DFT results

1. ZrSSe, 2D sheet: r²SCAN VBM depth below vacuum 6.88 eV
2. As, 2D sheet: GGA-PBE VBM depth below vacuum 4.63 eV
3. InSbSeTe2, 2D sheet, constrained to the BiSbSeTe2 lattice: GGA-PBEsol (remark: doubtful) VBM depth below vacuum 4.83 eV
4. AlFeP2S6, 2D sheet: r²SCAN VBM depth below vacuum 4.42 eV
5. CdSeMoO6, sheet: HSE06@PBE VBM depth below vacuum 9.66 eV
6. GeSe, 2D sheet: LDA VBM depth below vacuum 4.39 eV
7. InSb3Te6, 2D sheet: PBEsol+D3(BJ) (remark: doubtful) VBM depth below vacuum 4.92 eV
8. GeBrI, sheet, +1% biaxial strain in its plane: r²SCAN (remark: doubtful) VBM depth below vacuum 6.74 eV
9. Ge2MoCrTe6, 2D sheet: GGA-PBE VBM depth below vacuum 5.05 eV
10. BiSbTe3, sheet, -1% biaxial strain in its plane: GGA-PBEsol VBM depth below vacuum 5.08 eV
11. In2Ga2SSe3, 2D sheet: GGA-PBEsol (remark: doubtful) VBM depth below vacuum 5.99 eV
12. Sn2SeTe, 2D sheet: GGA-PBEsol VBM depth below vacuum 4.04 eV
13. SnHfS4, 2D sheet: optB88-vdW VBM depth below vacuum 6.57 eV
14. SnZnTe2, 2D sheet, biaxial in-plane strain ε = -1.5%: GGA-PBE (remark: doubtful) VBM depth below vacuum 5.56 eV
15. Sn3Se5S, 2D sheet: PBE+D3(BJ) (remark: doubtful) VBM depth below vacuum 6.17 eV
16. GeTe, 2D sheet: GGA-PBEsol VBM depth below vacuum 4.08 eV
17. ZrPtSe4, 2D sheet: GGA-PBE VBM depth below vacuum 5.17 eV
18. ZnAu2SiS4, 2D sheet: r²SCAN VBM depth below vacuum 5.48 eV
19. W2S3Se, 2D sheet, uniaxially strained by +4% along a shortest lattice vector: r²SCAN (remark: doubtful) VBM depth below vacuum 5.48 eV
20. PtS2, sheet: GGA-PBEsol VBM depth below vacuum 6.36 eV
21. GeSb2Te4, 2D sheet, biaxial in-plane strain ε = -1%: rSCAN (remark: doubtful) VBM depth below vacuum 4.64 eV
22. Bi5SbSeTe8, sheet, -1% biaxial strain in its plane: revPBE+D3(BJ) VBM depth below vacuum 5.16 eV
23. Pb3GeSSe2Te, 2D sheet, uniaxially strained by +1.5% along a shortest lattice vector: GGA-PBEsol (remark: doubtful) VBM depth below vacuum 4.63 eV
24. SnSb2S2Te2, sheet, +0.5% biaxial strain in its plane: revPBE (remark: doubtful) VBM depth below vacuum 4.43 eV
25. ScGe2SbS5, 2D sheet, uniaxial strain of +2% parallel to the shortest primitive vector, no Poisson relaxation: HSE (remark: doubtful) VBM depth below vacuum 6.88 eV
26. MoWS4, sheet, +4.5% uniaxial strain in its plane, at right angles to a shortest lattice vector, other dimensions held: GGA-PBE VBM depth below vacuum 5.71 eV
27. CaZnCl4, 2D sheet, constrained to the CaCdCl4 lattice: PBE+D3(BJ) VBM depth below vacuum 7.94 eV
28. SnGeSb4Te8, 2D sheet, biaxial in-plane strain ε = +4%: GGA-PBE VBM depth below vacuum 4.90 eV
29. Zr4S5Se3, 2D sheet, biaxial in-plane strain ε = +3.2%: r²SCAN VBM depth below vacuum 6.49 eV
30. AlBSb2, 2D sheet: GGA-PBEsol VBM depth below vacuum 4.87 eV
31. W3Se5S, 2D sheet, biaxial in-plane strain ε = +0.5%: revPBE (remark: doubtful) VBM depth below vacuum 5.01 eV
32. SnSeTe, 2D sheet: HSE (remark: doubtful: this k-mesh is coarse for a metal) VBM depth below vacuum 5.87 eV